Calculated properties

1. Pca2_1 HfO2 (100) slab in vacuum (6 cation layers), polar along c, 1×2 lateral cell, bare faces, 2 Dy for Hf with 1 O vacancy per 51 Å², dopants in the innermost layers: r2SCAN on r2SCAN+rVV10 geometries (remark: not checked against measurements; the doped film is only metastable; includes a rearrangement of a face) doping energy per Dy atom, bixbyite Dy2O3 source and m-HfO2 sink 0.718 eV per Dy, size of the change in the vacuum-level discontinuity caused by doping 0.42 eV